DFT results

Calculations on CNH(ads) → NH(ads) + C(ads) on mixed-terminated (Al/Ru) RuAl(110) with harmonic transition-state theory on rev-vdW-DF2 (remark: this method missed its lab check on barriers) yield a log10 of the rate constant of the forward reaction in s⁻¹ at 200 °C of 1.6, a log10 of the rate constant of the forward reaction in s⁻¹ at 300 °C of 3.3, a log10 of the rate constant of the forward reaction in s⁻¹ at 400 °C of 4.6 and a log10 k$_{b}$ (s⁻¹ per site, unit coverages) at 300 °C of -1.1.